DFT results

ThAu2In (Fm-3m), (110) surface, 10.0 Å film | GGA-PBEsol | E_surf 1.1 J/m²